GaN, (Ge_Ga + Fe_Ga) complex, 0 charge state, S = 2, near-C1 symmetry
functional: DD-PBE0 on HSE06 geometries
combined contribution of all iron atoms to the net spin magnetisation: 3.60 electrons
combined contribution of all gallium atoms to the net spin magnetisation: 0.08 electrons
combined contribution of all germanium atoms to the net spin magnetisation: 0.01 electrons
combined contribution of all nitrogen atoms to the net spin magnetisation: 0.32 electrons

MgO, Fe_Mg, charge -1, spin 3/2, about D2h symmetry
functional: HSE06 hybrid DFT
combined contribution of all iron atoms to the net spin magnetisation: 2.85 electrons
combined contribution of all magnesium atoms to the net spin magnetisation: -0.01 electrons
combined contribution of all oxygen atoms to the net spin magnetisation: 0.15 electrons